[transition-state theory on RPBE//r2SCAN+rVV10] bare InAs(110), etch step *InCl + HCl(g) → *InCl-Cl + H (on 1 As), where Cl is shared with In (HCl splitting its H-Cl bond; once the site has reacted with 1 HCl), 1.57 nm² cell (remark: not checked against measurements; a barrierless path may exist; the molecule first splits at other atoms): log10 reaction rate (s⁻¹ per free site, from gas, 1 Torr, 600 °C) = 2.3, base-10 log of the barrier-crossing rate constant (s⁻¹) at 25 °C, intermediate as initial state = 2.5, base-10 log of the barrier-crossing rate constant (s⁻¹) at 250 °C, intermediate as initial state = 6.7, base-10 log of the barrier-crossing rate constant (s⁻¹) at 600 °C, intermediate as initial state = 9.0